Relaxed structures from a DFT study of the reaction TaBr5* → TaBr4* + Br* on Si-terminated TaSi2(10-12) precovered with 3.9 N(CH3)2 per nm²

They can include metastable forms and reference structures, such as a clean host or a free molecule. Learned potentials proposed many of the starting structures, and made any amorphous part.

A slab (C12H36N6Si60Ta27), relaxed in rev-vdW-DF2 with the first 45 atoms held:
141
Lattice="14.3049 0 0 -4.6427 10.6756 0 0 0 27.5" pbc="T T F"
Si 10.787 1.638 6
Si 6.519 2.264 6.038
Si -0.298 5.197 6
Si 9.74 5.822 6.038
Si 2.923 8.755 6
Si -1.344 9.381 6.038
Si 13.721 0.529 6.488
Si 2.636 4.087 6.488
Si 5.857 7.646 6.488
Ta 8.317 0.564 6.88
Si 4.068 1.101 6.86
Ta 11.538 4.123 6.88
Si 7.289 4.66 6.86
Ta 0.454 7.681 6.88
Si 10.509 8.218 6.86
Ta 0.257 3.004 7.31
Ta 3.478 6.563 7.31
Ta 6.698 10.121 7.31
Ta 1.67 0.107 7.74
Ta 4.891 3.665 7.74
Ta 8.112 7.224 7.74
Si 9.069 3.049 7.759
Si -2.015 6.607 7.759
Si 1.205 10.166 7.759
Si 12.182 1.921 8.132
Si 1.098 5.48 8.132
Si 4.319 9.038 8.132
Si 6.761 2.045 8.581
Si 2.493 2.671 8.62
Si 9.981 5.604 8.581
Si 5.714 6.229 8.62
Si -1.103 9.162 8.581
Si 8.935 9.788 8.62
Si 9.695 0.936 9.069
Si -1.389 4.494 9.069
Si 1.831 8.053 9.069
Si 0.042 1.508 9.442
Si 3.263 5.067 9.442
Si 6.483 8.625 9.442
Ta 4.291 0.971 9.461
Ta 7.512 4.53 9.461
Ta 10.733 8.088 9.461
Ta 10.536 3.411 9.891
Ta -0.548 6.97 9.891
Ta 2.672 10.528 9.891
Ta 11.949 0.524 10.296
Si 5.038 3.441 10.287
Ta 0.862 4.083 10.288
Si 8.273 7.018 10.3
Ta 4.082 7.636 10.287
Si -2.816 10.555 10.298
Si 8.188 2.31 10.7
Si 11.401 5.864 10.716
Si 0.31 9.425 10.72
Si 4.903 10.18 11.128
Si 2.68 2.469 11.229
Si 12.764 3.072 11.189
Si 1.697 6.636 11.185
Si 9.14 9.596 11.212
Si 5.891 6.067 11.303
Si 5.653 1.355 11.719
Si 8.924 4.906 11.732
Si -2.182 8.478 11.74
Ta 0.29 1.411 12.008
Ta 3.516 4.963 11.999
Ta 6.748 8.554 11.964
Si 10.368 1.905 12.193
Si -0.737 5.471 12.198
Si 2.494 9.031 12.196
Ta 6.51 3.805 12.326
Ta 3.291 0.256 12.369
Ta 9.75 7.375 12.355
Si 12.22 0.401 12.921
Ta 7.898 0.864 12.855
Si 1.103 3.927 12.871
Ta 11.173 4.374 12.898
Si 4.309 7.451 12.924
Ta 0.082 7.941 12.883
Si 4.114 2.695 13.169
Si -3.787 9.788 13.178
Si 7.357 6.337 13.285
Si 5.134 9.906 13.512
Si 8.729 3.237 13.551
Si -2.336 6.793 13.576
Si 0.892 10.319 13.593
Si 1.875 6.175 13.83
Si -1.119 2.889 13.864
N 6.677 0.439 14.829
N 9.895 3.794 14.865
N -1.242 7.552 14.852
H 0.977 1.248 15.014
N 6.974 6.451 14.992
H -1.999 9.541 14.988
H 10.549 1.764 15.062
H 5.709 2.319 15.051
H 2.369 3.617 15.219
H 6.091 4.553 15.151
H 9.324 5.806 15.244
H 7.877 8.342 15.209
H 2.929 9.222 15.182
H -0.503 5.61 15.303
N -0.586 2.575 15.517
N 2.273 5.707 15.489
C -1.676 8.721 15.64
C 6.186 1.549 15.667
C 10.201 2.595 15.688
C 6.119 5.515 15.685
H 5.078 5.888 15.743
C 7.193 7.67 15.748
C 2.635 10.118 15.741
C 9.595 4.901 15.793
C -0.836 6.516 15.821
C 0.349 1.521 15.874
H 6.242 8.22 15.924
C 2.584 4.38 15.979
H -0.172 0.602 16.215
H 7.036 2.007 16.203
H 9.296 2.272 16.236
H 1.999 7.665 16.179
H -0.824 9.079 16.245
H 3.533 10.547 16.217
H 3.648 4.274 16.273
H -2.51 8.451 16.316
H 5.45 1.182 16.407
H 10.97 2.838 16.425
H -1.769 4.07 16.393
H 10.492 5.109 16.4
H -0.017 6.895 16.446
H 8.769 4.628 16.477
H -1.688 6.267 16.482
C 2.442 6.72 16.512
H 1.909 9.839 16.529
H 1.014 1.858 16.69
C -1.042 3.303 16.681
H 6.479 5.338 16.719
H 7.631 7.434 16.738
H 3.509 6.907 16.753
H 1.972 4.154 16.875
H -0.195 3.81 17.186
H 12.796 2.632 17.431
H 1.945 6.415 17.454
